Computed values

[r2SCAN+rVV10] Sb2Sr2CaCu2O8 (I4/mmm) (remark: doubtful): electronic DOS in a window of about ±0.4 eV centered on the Fermi energy = 0.151 states/eV per atom